1. CaSrBa$_2$O$_4$ (space group #123): DFT (LDA) (remark: doubtful: the cell and its end members may not have kept one structure) mixing enthalpy with respect to Pm$\bar{3}$m Sr$_3$CaO$_4$ and Pm$\bar{3}$m Ba$_3$CaO$_4$ 35.19 meV atom⁻¹